Calculated properties

Task: estimate the rev-vdW-DF2 result for solid Fe(C6H4N)(C5H5) (C6H4N has SMILES [N-]=C=C1C=CC=C1) (molecular crystal, space group P212121, 4 formula units per primitive cell).
Answer: volumetric mass density 1.650 g/cc, shortest of the three unit-cell edge lengths 7.520 Å, lattice constant along the cell axis of intermediate length 10.263 Å, largest unit cell dimension 11.007 Å and lowest zone-centre optical phonon wavenumber 39 cm⁻¹

Q: What does r2SCAN give for a Ge dangling bond (backed by two Ge and one O) with added O near the interface of GeO2 on Ge(001) (0.8 Å into the Ge from interface 1) (remark: one site in one model; one charge is only metastable; a lower structure may be missing; the passivant also bonds to other atoms; includes a wider rearrangement of the stack; its depth differs with its charge; the same calculation in HSE06 missed its lab check)?
A: The thermodynamic transition level ε(+1/-1) relative to the Ge valence band maximum is -0.08 eV and the thermodynamic transition level ε(0/-1) relative to the Ge valence band maximum is -0.26 eV.

Q: What does r2SCAN molecular dynamics give for one impact of a neutral 50 eV Ar atom on β-Si$_3$N$_4$(0001) with 6.0 NH$_2$ and 6.0 NH per nm² after 4.0 NH$_2$ per nm² were exchanged for F (incident along the normal, on a line that passes 1.43 Å from F 0.2 Å below the top and 1.64 Å from H 0.8 Å below the top, slab at 0 K, at the moment of the greatest force on the projectile) (remark: one trajectory, not a mean)?
A: The projectile force F$_{proj}$ is 42.7 eV/Å, the nearest-neighbour projectile–N separation d$_{NN}$ is 1.57 Å, the instantaneous penetration depth of the projectile from the topmost host atom (negative above it) is 0.49 Å and the kinetic energy of the projectile is 16.15 eV.

Task: estimate the HSE06 result for the ($\mathrm{H_{i}}$–$\mathrm{Ca_{Hf}}$) defect complex in monoclinic hafnia (space group #14) (charge 0, spin 1/2, about C1 symmetry) (remark: this charge is never the stable one).
Answer: total spin population on the Ca atoms 0.01 electrons, total spin population on the H atoms 0.00 electrons, total spin population on the Hf atoms -0.03 electrons and total spin population on the O atoms 1.03 electrons

Q: What does optB88-vdW on rev-vdW-DF2 geometries give for an ordered monolayer of the phosphonic acid C11H25O4P (R-PO(OH)2 → RPO3H* + ½ H2, R = 11-hydroxyundecyl) on bare Ni(111) surface (3.21 molecules per nm², 1 per cell) (remark: not checked against measurements)?
A: The energy of reaction per attached molecule starting from the unfunctionalised substrate and the gas (negative if downhill) is -2.91 eV.

Task: estimate the HSE06 result for an O vacancy with added S near the interface of amorphous HfO2 on amorphous InGaZn4O7 (0.6 Å into the amorphous InGaZn4O7 from interface 1) (remark: one site in one model; a nearby site is lower; a lower state of another sort isn't counted; includes a wider rearrangement of the stack; a lower structure may be missing; the passivant doesn't stay bonded at the defect; an unsure charge correction; not checked against measurements).
Answer: passivation energy referenced to crystalline orthorhombic S$_8$, negative when exothermic, with E$_F$ at mid-gap of amorphous InGaZn$_4$O$_7$ -2.76 eV and ΔE for passivation by H$_2$S with H$_2$ released, negative if exothermic, E$_F$ at mid-gap of a-InGaZn$_4$O$_7$ -2.33 eV

Q: What does r2SCAN give for an In atom (neighbours O at 2.07, 2.12, 2.14, 2.19 and 2.26 Å; nearest metal Ga at 2.95 Å; 2.86 Å from the defect) at interstitial H (charge +1; as a hydroxyl; nearest metals Ga at 2.5 Å, In at 2.9 Å, In at 2.9 Å, Ga at 3.0 Å and Ga at 3.2 Å) in indium gallium oxide (amorphous, 1 In per 2 Ga) (remark: not checked against measurements; a learned potential made the glass; the structure isn't a minimum in HSE06; without the cell's charged background, about 0.2 eV higher per unit of positive charge; with the core hole its sign may differ)?
A: The ΔE$_B$(In 1s, initial state) with respect to the pristine-film In average is 0.20 eV and the initial-state In 1s core-level binding energy shift relative to the same atom in the defect-free structure is 0.38 eV.

Task: estimate the ωB97M-V//ωB97X-D3(BJ) result for the gas-phase dissociative ionization e⁻ + La(OH)(OiPr)2 → La(OiPr)2 + OH⁺ + 2 e⁻ (remark: not checked against measurements).
Answer: thermodynamic threshold (T = 0 K) 18.18 eV

Task: estimate the r2SCAN-D4/SMD//B3LYP-D4 result for the breaking of the Al-N bond in a cluster model of AlN, Al(NH$_2$)$_2$(NH$_3$)-NHAl(NH$_2$)$_2$(NH$_3$), on reaction with HF in the aqueous phase (3 further explicit waters, etchant at 1 mol/L, a path on which the metal first binds the new group) (remark: this method missed its lab check; the metal has fewer neighbors than in many solids, so may react far more easily than its film; the metal may hold too few waters; ωB97M-V's barriers on metals are below measured ones; forms with a further bridge, which can be much lower, were left out).
Answer: Gibbs free energy of activation ΔG‡ at 25 °C for the greatest climb from the reactants or any previously reached minimum 46.4 kJ mol⁻¹ and common logarithm of the transition-state theory (TST) rate per bond per second in 1 molar etchant at 25 °C 4.7

Task: estimate the B3LYP-D4/C-PCM result for the breaking of the Hf-O bond in a cluster model of HfO$_2$, Hf(OH)$_3$-OHf(OH)$_3$, on reaction with HF in the aqueous phase (no further explicit waters, etchant at 1 mol/L, a path on which the metal first binds the new group) (remark: this method missed its lab check; the metal has fewer neighbors than in many solids, so may react far more easily than its film; the metal may hold too few waters; ωB97M-V's barriers on metals are below measured ones; forms with a further bridge, which can be much lower, were left out).
Answer: ΔG at 25 °C from the lower to the upper of the two points defining the ωB97M-V barrier 71.1 kJ mol⁻¹

Task: estimate the LDA result for Al-doped rutile TiO$_2$ with 2 Al replacing Ti and 1 O vacancy per 8 formula units (lowest arrangement found, (110) film strained 50% of the way to the lattice of IrO2, space group Cm) (remark: not checked against measurements; the film keeps a shear from its dopants' order).
Answer: imposed in-plane lattice strain via the basal cell edge (+ = tensile) -0.71 % and imposed in-plane lattice strain via the c-axis length (+ = tensile) 3.63 %

Task: estimate the r2SCAN+rVV10 result for the reaction O-AlMe(OiPr)* + N2H4 → O-Al(OiPr)(NHNH2)* + CH4 (co-reactant's ligand exchange; following O-H* + AlMe2(OiPr) → O-AlMe(OiPr)* + CH4; the grafted Al is bonded to one O and one OH of the surface) on α-cristobalite SiO$_2$(101) surface with 4.9 single silanol groups/nm² (1.63 nm² cell) (remark: charges from the smooth valence density).
Answer: transition-state Bader charge of the reacting aluminum atom 2.46 e, transition-state Bader charge of the reacting carbon atom -0.58 e, transition-state Bader charge of the reacting nitrogen atom -1.06 e and transition-state Bader charge of the reacting hydrogen atom 0.33 e